crystal, case, theory, remark, ¹⁷O quadrupole coupling constant (C_Q) [MHz]
"a-InGaZnO4 (low density, 5.53 g/cc)", "O atom (bonded to 1 In, 1 Ga and 1 Zn at 1.86 to 2.10 Å), non-defective cell, melt-quench realization 8", LAK on r2SCAN geometries, such values missed their lab check; a learned potential made the glass, 3.97